PET-OMat-S (machine-learned potential) gives Sc4CSeS2 (space group P-1, #2) (+2.4% biaxial strain in the (001) plane) an E_strain of 11.51 meV per atom and a ⟨σ_∥⟩ (tension positive) of 4.282 GPa. HSE06 predicts that Chevrel-phase Mo3Te4 (-2% uniaxial strain along [0001]) has an E_strain of 1.053 meV per atom and a uniaxial tensile stress (negative in compression) of -0.635 GPa. PET-OMat-S (machine-learned potential) predicts that CrRu2 (space group C2/m, #12) (+2.4% biaxial strain in the (001) plane, other dimensions held) has an E_strain of 27.89 meV per atom and a ⟨σ_∥⟩ (tension positive) of 13.75 GPa. MACE-MPA-0 (machine-learned potential) gives TiZn2Al5 (space group C2/m, #12) (-1% biaxial strain in the (010) plane) (remark: doubtful) an E_strain of 1.373 meV per atom and a ⟨σ_∥⟩ (tension positive) of -1.470 GPa. r2SCAN predicts that Cd2ZnWO6 (space group P21/c, #14) (+1.5% shear strain between [001] and [010]) has an E_strain of 0.499 meV per atom and a shear stress σ_s of 0.930 GPa. SOGGA predicts that Ag5SbS4 (space group C2/m, #12) (-1% uniaxial strain along [100]) has an E_strain of 0.452 meV per atom and a uniaxial tensile stress (negative in compression) of -0.748 GPa. PET-MAD-S 1.6 (machine-learned potential) gives Nb4InGaC2 (space group P-6m2, #187) (-2.4% biaxial strain in the (0001) plane) an E_strain of 15.20 meV per atom and a ⟨σ_∥⟩ (tension positive) of -6.985 GPa. r2SCAN+D3(BJ) gives ε-TeI4 (+2.25% uniaxial strain along [001], other dimensions held) an E_strain of 1.074 meV per atom and a uniaxial tensile stress (negative in compression) of 0.360 GPa. MACE-MPA-0 (machine-learned potential) gives InAl4As4Sb (space group R3m, #160) (-0.5% biaxial strain in the (0001) plane) an E_strain of 0.512 meV per atom and a ⟨σ_∥⟩ (tension positive) of -0.644 GPa. AM05 predicts that NaSrSb (space group P63/mmc) (+1% uniaxial strain along [1-100], other dimensions held) has an E_strain of 0.319 meV per atom and a uniaxial tensile stress (negative in compression) of 0.441 GPa. MACE-MPA-0 (machine-learned potential) gives Ti3NbAl8 (space group Cm, #8) (+1% uniaxial strain along [010]) an E_strain of 0.580 meV per atom and a uniaxial tensile stress (negative in compression) of 1.175 GPa. MACE-MPA-0 (machine-learned potential) gives SrYAgSe3 (space group Cmcm, #63) (+1% biaxial strain in the (100) plane) an E_strain of 1.283 meV per atom and a ⟨σ_∥⟩ (tension positive) of 0.777 GPa. PBEsol gives CuInTe2 (space group I-42d) (-2% biaxial strain in the (001) plane) an E_strain of 4.746 meV per atom and a ⟨σ_∥⟩ (tension positive) of -1.268 GPa. PET-OMat-S (machine-learned potential) gives Mg3Nb6O11 (space group P-3m1, #164) (+1.5% biaxial strain in the (10-10) plane) an E_strain of 5.430 meV per atom and a ⟨σ_∥⟩ (tension positive) of 4.646 GPa. HSE06+D3(BJ) gives ZrSnSSe3 (space group Cm, #8) (+1.6% biaxial strain in the (100) plane) an E_strain of 5.012 meV per atom and a ⟨σ_∥⟩ (tension positive) of 2.039 GPa. MACE-MPA-0 (machine-learned potential) gives WNb2Ge2Si4 (space group C2/m, #12) (+2% uniaxial strain along [001]) an E_strain of 6.977 meV per atom and a uniaxial tensile stress (negative in compression) of 7.570 GPa. r2SCAN+D3(BJ) gives ZrMo3S8 (space group Imm2, #44) (+1% biaxial strain in the (010) plane) an E_strain of 2.785 meV per atom and a ⟨σ_∥⟩ (tension positive) of 2.461 GPa. rev-vdW-DF2 predicts that La2PbI2 (space group R-3m, #166) (-1% biaxial strain in the (001) plane) has an E_strain of 1.345 meV per atom and a ⟨σ_∥⟩ (tension positive) of -0.532 GPa. PET-OMat-S (machine-learned potential) predicts that TaRhAu (space group I4mm, #107) (-2.4% biaxial strain in the (001) plane) has an E_strain of 21.07 meV per atom and a ⟨σ_∥⟩ (tension positive) of -8.517 GPa. MACE-MPA-0 (machine-learned potential) predicts that SmFe2C2 (space group I4/mmm, #139) (+3% biaxial strain in the (100) plane, other dimensions held) has an E_strain of 23.90 meV per atom and a ⟨σ_∥⟩ (tension positive) of 9.998 GPa. r2SCAN predicts that HfWO5 (space group C2/m, #12) (-0.5% uniaxial strain along [001]) has an E_strain of 0.167 meV per atom and a uniaxial tensile stress (negative in compression) of -0.741 GPa. SevenNet-l3i5 (machine-learned potential) predicts that NaCu2VS4 (space group P-42m, #111) (+2.4% uniaxial strain along [110], other dimensions held) has an E_strain of 1.931 meV per atom and a uniaxial tensile stress (negative in compression) of 1.025 GPa. PET-OMat-S (machine-learned potential) gives stannite Cu2CdGeTe4 (+2% uniaxial strain along [001], other dimensions held) an E_strain of 2.154 meV per atom and a uniaxial tensile stress (negative in compression) of 1.147 GPa. MACE-MPA-0 (machine-learned potential) gives Cu2ZnGeSTe3 (space group Cm, #8) (+2.4% biaxial strain in the (001) plane, other dimensions held) an E_strain of 9.067 meV per atom and a ⟨σ_∥⟩ (tension positive) of 2.215 GPa. GFN1-xTB (tight binding) predicts that In5AsAlP7 (space group R3m, #160) (-3% biaxial strain in the (0001) plane) has an E_strain of 20.63 meV per atom and a ⟨σ_∥⟩ (tension positive) of -4.563 GPa. MACE-MPA-0 (machine-learned potential) predicts that RuCo2Ni2Si10 (space group R3m, #160) (-2.4% biaxial strain in the (0001) plane) has an E_strain of 11.80 meV per atom and a ⟨σ_∥⟩ (tension positive) of -5.802 GPa. PET-OMat-S (machine-learned potential) gives TlCu2InCl6 (space group R-3, #148) (-2.25% uniaxial strain along [11-20]) an E_strain of 0.591 meV per atom and a uniaxial tensile stress (negative in compression) of -0.359 GPa. SevenNet-l3i5 (machine-learned potential) predicts that AgCuAl2S4 (space group I-42m, #121) (+1.5% biaxial strain in the (001) plane, other dimensions held) has an E_strain of 4.384 meV per atom and a ⟨σ_∥⟩ (tension positive) of 2.260 GPa. MACE-MPA-0 (machine-learned potential) gives Na5CuO2Te (space group P4/mmm) (+2.4% shear strain between [100] and [001]) an E_strain of 0.433 meV per atom and a shear stress σ_s of 0.265 GPa. PET-MAD-S 1.6 (machine-learned potential) predicts that GeSi6C (space group Amm2, #38) (+1.5% uniaxial strain along [001], other dimensions held) has an E_strain of 2.100 meV per atom and a uniaxial tensile stress (negative in compression) of 2.512 GPa. MACE-MPA-0 (machine-learned potential) gives tetragonal BaCu2S2 (+1.8% shear strain between [001] and [100]) an E_strain of 0.392 meV per atom and a shear stress σ_s of 0.355 GPa. MEAM (force field) gives V2Pd3 (space group I4/mmm, #139) (-1.5% uniaxial strain along [110]) an E_strain of 1.069 meV per atom and a uniaxial tensile stress (negative in compression) of -1.559 GPa.